Simulation summary

polar orthorhombic HfO₂ (space group 29) with a cation-site Ce fraction of 6.25% (biaxially strained (-2%) (111) film, one Hf₃₀Ce₂O₆₄ special quasi-random supercell, monodomain state, direction 1 the long axis and direction 3 the polar axis, with P measured from fluorite) was studied in LDA (remark: not checked against measurements), where its elastic constant C44 equals 95 GPa, its elastic constant C55 equals 102 GPa and its elastic constant C66 equals 143 GPa.